[r2SCAN+rVV10] MgZn3Ga2Sb2N8 in P1: calculated least direct gap = 1.34 eV
[DFT-PBEsol] La4NiBi2 in I-42d: net moment = 0.00 μB per atom